Calculated properties

TlAt(0 0 1) surface (Fm-3m), 14.0 Å film by r²SCAN => calculated band gap 2.35 eV
SrInAlTe4 (P4/nbm) by GGA-PBEsol => electron effective mass 0.20 m_e
SiGeC4N8 (P-43m) by MACE-MPA-0 (machine-learned potential) (remark: doubtful: the cell and its end members may not have kept one structure) => energy of mixing from SiC2N4 and GeC2N4 in the Pn-3m structure 8.717 meV/atom
CuPt-ordered GaP0.5As0.5(11-20) surface (R3m), 3.9 Å film by HSEsol => ionization potential 5.90 eV
tetragonal NaAlH4(1 0 1) surface, 9.0 Å film by HISS => calculated band gap 6.04 eV
Na2H6N4C4O5F (Cm), close pair by HISS (remark: doubtful: it includes the strain energy of another functional's geometry) => interaction energy of the pair (negative for attraction) -1.378 eV
Pt2Ni (I4/mmm) by PET-OMat-S (machine-learned potential) => volume 14.1 Å³/atom
ordered RbNa0.5Li0.5Te (P-4m2) by GGA-PBEsol => volume 34.1 Å³/atom
TiVCrMn(1 1 0) surface (F-43m), 8.2 Å film by GGA-PBEsol => work function 4.68 eV
Hf4GaSnN2 (P-6m2) by r²SCAN => density of states within about 0.4 eV of the Fermi level 0.338 states/eV per atom
FeNbO4 (C2/m), F atom occupying an O lattice site (site 2 of 4), 1 in 24 by r²SCAN (remark: not the ground state) => substitution energy -0.99 eV
CsNaTe(1 0 0) surface (P4/nmm), 5.2 Å film by HSE => electron affinity 1.03 eV